Calculated properties

Q: What does r2SCAN+rVV10 give for a (0001)-oriented Au3InPb surface (P-3m1, trigonal)?
A: The specific surface energy is 0.40 J/m^2.